DFT results

Task: estimate the HSE12s result for Ga3AlAsSb3 in P3m1.
Answer: bulk modulus 58 GPa

Q: What does DFT (PBEsol) give for Cd2SnS3 in Immm?
A: The bulk modulus is 73 GPa.